| compound | space group | functional | result | experiment |
|---|---|---|---|---|
| tetragonal SrAl2Si2 | I4/mmm | anisotropic Eliashberg theory in r2SCAN | Tc within anisotropic Migdal-Eliashberg theory at the r2SCAN level 0.0 K | SrAl2Si2 (122 type): superconducting temperature 4.6 K (synthesized at high pressure) |
| cubic NaLiBi2 | Fm-3m | r2SCAN+rVV10, from the optical spectrum | plasma frequency of the Drude term 8.74 eV | - |
| SiAsCl2 | C2/m | HSE06 | calculated smallest direct gap 3.04 eV | - |
| monoclinic Pt2O3F2 | C2/m | r2SCAN | ρ 9.53 g cm⁻³; cohesive energy per atom 3.93 eV per atom; density of states at the Fermi level 0.21 per eV per atom | - |